[r2SCAN+U] Rb2LiCoO4 (Fddd): calculated lowest direct bandgap = 1.17 eV